crystal  symmetry  case  method  remark  result
LiO₆RuW  P4̄2₁m  transition: Néel  r²SCAN+U fit to orders, Monte Carlo  -  Néel temperature from energy mapping 87 K
F₆MgPb  Fm3̄m  -  r²SCAN  -  mass density 4.35 g/cm³; energy above the lowest-energy combination of other phases 24 meV atom⁻¹; cohesive energy per atom 3.96 eV per atom
brannerite-type MgV2O6  C2/m  -  r²SCAN  -  computed minimum vertical gap between the valence and conduction bands 2.99 eV
HO₂Tm  P2₁/m  -  optB86b-vdW  4f moments left out  magnetic moment per atom 0.00 μB/atom